Computed values

parallel bilayer of SnS2 on ZrS2 midway between AbC AbC and AbC BcA stacking, anion positions in capital letters, lowest plane first, strained to remove the lattice mismatch / rev-vdW-DF2 (remark: not checked against measurements; sensitive to the choice of valence shells) / energy difference ΔE from the AbC AbC configuration 23.96 meV per unit cell / distance from the top atomic plane of the lower layer to the bottom atomic plane of the upper layer 3.066 Å
parallel bilayer of PtS2 on HfS2 midway between AbC AbC and AbC BcA stacking, anion positions in capital letters, lowest plane first, strained to remove the lattice mismatch / LDA (remark: not checked against measurements) / energy difference ΔE from the AbC AbC configuration 42.99 meV per unit cell / distance from the top atomic plane of the lower layer to the bottom atomic plane of the upper layer 2.915 Å / electrostatic potential offset between vacuum plateaus (top minus bottom) -19.6 mV
parallel bilayer of SnSe2 on ZrSe2 in AbC CaB stacking, anion positions in capital letters, lowest plane first, strained to remove the lattice mismatch / LDA (remark: not checked against measurements) / energy difference ΔE from the AbC AbC configuration 91.37 meV per unit cell / distance from the top atomic plane of the lower layer to the bottom atomic plane of the upper layer 3.510 Å / electrostatic potential offset between vacuum plateaus (top minus bottom) 183.5 mV